Computed values

Crystal  Space group  System  Functional  Remark  Result
rhombohedral ScSiSe3  R-3  chlorine-on-selenium substitution  r2SCAN+rVV10 with HSE06 band edges  -  transition level above valence band (+1/-1) 1.76 eV; transition level below conduction band (+1/-1) 0.27 eV
monoclinic CuSi2P3  Cc  phosphorus antisite on the silicon site, site at 0.48 0.08 0.5, multiplicity 4, Wyckoff letter a  r2SCAN with HSE06 band edges  -  transition level above valence band (+1/0) 0.95 eV; transition level below conduction band (+1/0) 0.03 eV
zircon (ZrSiO4)  -  defect pair of a nitrogen-on-oxygen substitution and a lanthanum-on-zirconium substitution  DFT-HSE06  La_Zr–N_O(+5) may not be converged; La_Zr–N_O(+4) may not be converged; the host may rearrange around La_Zr–N_O(+4); the host may rearrange around La_Zr–N_O(+5)  transition level above valence band (+5/+4) 0.22 eV; transition level below conduction band (+5/+4) 6.23 eV
orthorhombic SrCuScSe2S  Cmcm  fluorine-on-selenium substitution  DFT-HSE06  -  transition level above valence band (+1/0) 1.59 eV; transition level below conduction band (+1/0) 0.03 eV
delta-tungstia  -  chlorine-on-oxygen substitution, 2i site at (0.22, 0.03, 1.01)  DFT-HSE06  further charges may be stable  transition level above valence band (+1/0) 2.97 eV; transition level below conduction band (+1/0) 0.00 eV
rhombohedral gallium monosulfide  R-3m  sulfur-site vacancy  r2SCAN+rVV10 with HSE06 band edges  -  transition level above valence band (0/-1) 1.48 eV; transition level below conduction band (0/-1) 0.93 eV; transition level above valence band (-1/-2) 1.72 eV; transition level below conduction band (-1/-2) 0.69 eV
scheelite-type calcium selenate  -  oxygen-site vacancy  DD-RSH-CAM  further charges may be stable  transition level above valence band (+2/0) 3.24 eV; transition level below conduction band (+2/0) 4.88 eV
tetragonal Ba2OTe  P4/nmm  nitrogen-on-tellurium substitution  r2SCAN+rVV10 with HSE06 band edges  -  transition level above valence band (+1/0) 0.89 eV; transition level below conduction band (+1/0) 1.71 eV; transition level above valence band (0/-1) 1.87 eV; transition level below conduction band (0/-1) 0.74 eV